Calculated properties

Al5GaN6 in P31m, no. 157, under biaxial strain of +1% in the (11-20) plane | PBE | lowest optical-branch frequency at the BZ center (negative for an imaginary mode) 200.1 cm^-1 | relative permittivity εr (electronic contribution, averaged over directions) 4.780 | orientationally averaged refractive index in the long-wavelength limit 2.186
LaYGa2O6 in P4/mmm | PBEsol | V/N 11.2 Å³/atom
NbO4V in Cmmm, no. 65, -3.6% uniaxial deformation along [100], cell otherwise fixed | PBEsol | ⟨dNN⟩ 1.940 Å | shortest V–neighbor distance in the first coordination shell 1.919 Å | longest V–neighbour distance in the first coordination sphere 1.972 Å
AsMgO6V in Cm, no. 8 | r2SCAN | computed lowest direct band-gap energy E_dir 2.543 eV
O3ScY in R3c, no. 161 | PBE0 | computed lowest direct band-gap energy E_dir 6.981 eV
Sr3ReH7 in P63/mmc, +1.5% uniaxial strain along [0001] | PBEsol | electron effective mass 0.97 m0
yttrium tantalate in P-4m2, no. 115 | PBE | computed band gap 2.43 eV; vs experimental value: YTaO4 (phase not stated): optical gap 5.1 eV (undoped, absorption and luminescence spectra)
NbO8Ti3 in P2/m, no. 10 | PBE | shortest O–neighbor distance in the first coordination shell 1.947 Å | longest O–neighbour distance in the first coordination sphere 2.047 Å